Simulation summary

bare Ir(111), surface Ir atom (bonded to 9 Ir, and to C and Co of the adsorbate; 0.2 Å above the adsorbate-free surface's top heavy atom) beside reacted Co(CO)3(NO) (split into C2CoNO3 (on Ir) and CO (on Ir)), coverage 0.98 per nm²; PBEsol ΔSCF on r2SCAN+rVV10 geometries (remark: its lab check passed, but had no case like this; other products may be lower); Ir 4f7/2 core-level binding energy relative to E_F (calibrated against one experimental peak): 60.70 eV; ΔE_B(Ir 4f7/2) relative to the substrate line: -0.11 eV